Calculated properties

compound & space group & system & method & remark & result & measured \\
\hline
GaPb$_{2}$SbO$_{6}$ & P4/mmm, tetragonal & - & PET-MAD-S 1.6 (machine-learned potential) & without LO-TO splitting & top zone-centre optical mode 719 cm^-1 & - \\
AuTlSe & P4/mmm, tetragonal & at 15 GPa & PW91 & - & mean density of states in a window of roughly ±0.2 eV centred on E$_{F}$ 0.400 states/eV per atom & - \\
alpha-scandium & - & - & DFT-PBEsol & - & ρ 3.155 g/cm³; mean nearest-neighbor separation 3.169 Å; a-axis length 3.278 Å; unit-cell parameter c 5.084 Å; average nearest-neighbor distance at the 12-coordinate Sc site 3.224 Å & density 2.989 g/cm³ (hexagonal), a = 3.308, c = 5.265 Å (hexagonal) \\
w-boron nitride & - & +2% uniaxial strain along [0001], other dimensions held & DFT-PBEsol & - & lowest optical phonon frequency at Γ (imaginary shown as negative) 465.4 cm^-1; average high-frequency dielectric constant 4.679 & unstrained BN (phase not stated): electronic permittivity 4.5 (optical dielectric constant) \\